1. zinc-blende GaAs [F-43m], vanadium (V, which isn't a vacancy) on Ga's site, charge 0, spin 1, about Td symmetry, nucleus: V with 4 As at 2.47 Å, part of the defect and with the most spin: HSE06 (remark: transition-metal guests' couplings missed their lab check; the orbital term is left out, and may be large) smallest-magnitude principal value of the ⁵¹V hyperfine tensor -53.6 MHz, principal ⁵¹V hyperfine coupling constant of intermediate magnitude -53.6 MHz, strongest principal component of the vanadium-51 hyperfine coupling -53.6 MHz, core spin-polarization contribution to A<sub>iso</sub>(⁵¹V) -264 MHz